As measured, Na2Cu4S3 (C2/m) has a density of 4.45 g/cm³ (Ag4K2S3 type, single crystal, directly measured density). We ran r2SCAN on Na2Cu4S3 [C2/m] and found that its density is 4.48 g/cm³, its energy above competing phases is 19 meV/atom and its cohesive energy is 3.58 eV/atom.
We ran r2SCAN on the bismuth cobalt oxide Bi6CoO12 [#2] and found that its density is 8.83 g/cm³, its energy above competing phases is 95 meV/atom and its cohesive energy is 3.88 eV/atom.
We ran r2SCAN+rVV10 on luzonite-type In3GaAs4 [#215] and found that its density is 5.56 g/cm³, its energy above competing phases is 15 meV/atom and its cohesive energy is 3.27 eV/atom.
We ran r2SCAN on the uranium platinum silicide U3Pt5Si [#46] and found that its density is 16.33 g/cm³, its energy above competing phases is 7 meV/atom, its cohesive energy is 6.45 eV/atom and its states at Fermi level is 0.80 per eV per atom.
When intermetallic Pr6Zn5 [#139] is calculated with r2SCAN, the density is 6.69 g/cm³, the energy above competing phases is 1 meV/atom and the states at Fermi level is 0.90 per eV per atom.
Experiment gives SrY2S4 (Pnma) a density of 3.82 g/cm³ (orthorhombic, X-ray density). When SrY2S4 [Pnma] is calculated with r2SCAN, the density is 3.79 g/cm³, the energy above competing phases is -37 meV/atom and the cohesive energy is 5.58 eV/atom.
We ran r2SCAN+D4 on As3Te2Se [P-3m1] and found that its density is 6.07 g/cm³ and its states at Fermi level is 0.042 per eV per atom.
When TeSe2O6 [P21/c] is calculated with r2SCAN+rVV10, the density is 4.44 g/cm³, the energy above competing phases is 78 meV/atom and the cohesive energy is 3.56 eV/atom.
We ran r2SCAN on GdRh3 [Pm-3m] and found that its density is 11.79 g/cm³, its energy above competing phases is 110 meV/atom, its cohesive energy is 5.54 eV/atom and its states at Fermi level is 0.82 per eV per atom.
We ran r2SCAN on the titanium arsenide TiAs [#225] and found that its density is 5.87 g/cm³, its cohesive energy is 4.74 eV/atom and its states at Fermi level is 0.623 per eV per atom.
When Ca2Pd3Ga [R-3m] is calculated with r2SCAN, the density is 6.93 g/cm³, the energy above competing phases is -31 meV/atom, the cohesive energy is 4.03 eV/atom and the states at Fermi level is 0.42 per eV per atom.
We ran r2SCAN on Ba24Cr7O44(SeO4) [#8] and found that its density is 4.62 g/cm³, its energy above competing phases is 18 meV/atom and its cohesive energy is 5.23 eV/atom.
In the lab, Cu2ZnGeTe4 (I-42m) shows a density of 6.067 g/cm³ (stannite, 300 K, X-ray). We ran r2SCAN+rVV10 on Cu2ZnGeTe4 [I-42m] and found that its density is 6.01 g/cm³, its energy above competing phases is 14 meV/atom and its cohesive energy is 3.21 eV/atom.
When the zirconium aluminum carbide Zr4Al3C6 [#194] is calculated with r2SCAN, the density is 5.36 g/cm³, the energy above competing phases is -1 meV/atom, the cohesive energy is 6.83 eV/atom and the states at Fermi level is 0.07 per eV per atom.
When NbN (fcc, Fm-3m) is measured, the density is 8.4 g/cm³ (298 K). We ran PBEsol on WC-type NbN [#187] and found that its density is 8.33 g/cm³ and its states at Fermi level is 0.11 per eV per atom.
We ran r2SCAN on HgAsO3 [#162] and found that its density is 6.84 g/cm³, its energy above competing phases is -24 meV/atom and its cohesive energy is 3.43 eV/atom.